Computed values

Task: estimate the PBE+D3(BJ) result for monoclinic SeS (C2) (C2 ordering, 100% unlike pairs) (remark: doubtful).
Answer: lattice constant b 4.114 Å and lattice constant c 7.136 Å

Task: estimate the PBE+D3(BJ) result for monoclinic AuAlI₄ (C2/m) (under 3 GPa pressure).
Answer: lattice constant b 3.937 Å, density 6.854 g/cm³ and mean distance from the Al site to its 6 nearest neighbours 2.756 Å

Q: What does r2SCAN+rVV10 give for monoclinic PdN₆H₁₂O₄ (C2/m) (remark: doubtful: two programs disagree under rev-vdW-DF2)?
A: The lattice constant b is 6.989 Å and the lattice constant c is 5.930 Å.

Task: estimate the GGA-PBE result for MoCrO4 (Cmmm) (remark: doubtful: the cell's symmetry or starting geometry may have kept it from a lower structure).
Answer: lattice constant b 6.739 Å, lattice constant c 2.862 Å, density 5.576 g/cm³ and mean distance to the nearest neighbour 1.946 Å

Q: What does GGA-PBEsol give for GaAl7 (Cmmm) (-2% uniaxial strain along [010])?
A: The lattice constant b is 11.14 Å and the density is 3.301 g/cm³.

Q: What does GGA-PBEsol give for KSrFe4As4 (C2/m) (+0.5% uniaxial strain along [001])?
A: The lattice constant b is 3.845 Å, the lattice constant c is 7.708 Å, the density is 5.964 g/cm³, the mean distance to the nearest neighbour is 2.485 Å, the shortest distance from K to its first shell of neighbours is 3.262 Å and the longest distance from K to its first shell of neighbours is 3.854 Å.

Q: What does GGA-PBE give for orthorhombic LiNiF₄ (Cmmm) (remark: doubtful)?
A: The lattice constant b is 6.897 Å.

Task: estimate the LDA result for ZrSiN2O (Cc) (remark: doubtful).
Answer: lattice constant b 5.632 Å

Task: estimate the GGA-PBEsol result for monoclinic NaAuH₂O₂ (Pm).
Answer: lattice constant b 3.599 Å, lattice constant c 5.858 Å, density 6.484 g/cm³, mean distance to the nearest neighbour 1.447 Å, β of the conventional cell 102.1 ° and shortest distance from O to its first shell of neighbours 0.988 Å

Task: estimate the r²SCAN result for orthorhombic AgPb₂Sn₂ (Ccc2) (remark: doubtful).
Answer: lattice constant b 12.26 Å and lattice constant c 6.569 Å

Task: estimate the GGA-PBEsol result for monoclinic KCuH₂O₂ (C2) (remark: doubtful).
Answer: lattice constant b 6.085 Å

Task: estimate the GGA-PBEsol result for monoclinic SnPtS₂Te₂ (P2/m) (biaxially strained by -1.5% in the (001) plane).
Answer: lattice constant b 3.845 Å, lattice constant c 6.692 Å, density 7.411 g/cm³, mean distance to the nearest neighbour 2.532 Å, shortest distance from S to its first shell of neighbours 2.396 Å and longest distance from S to its first shell of neighbours 2.648 Å

Q: What does GGA-PBEsol give for AgCuO (Cmme) (at 2.5 GPa) (remark: doubtful)?
A: The lattice constant b is 8.001 Å and the lattice constant c is 3.429 Å.

Q: What does GGA-PBEsol give for orthorhombic InCuO (Cmme) (remark: doubtful)?
A: The lattice constant b is 8.509 Å and the lattice constant c is 4.037 Å.

Task: estimate the GGA-PBEsol result for orthorhombic Hf₃N₂O₃ (Cmcm) (remark: doubtful).
Answer: lattice constant b 10.44 Å and lattice constant c 10.45 Å

Task: estimate the GGA-PBE result for orthorhombic NbCSi (Fdd2) (under 1.5 GPa pressure) (remark: doubtful).
Answer: lattice constant b 7.383 Å and mean distance from the Nb site to its 3 nearest neighbours 2.282 Å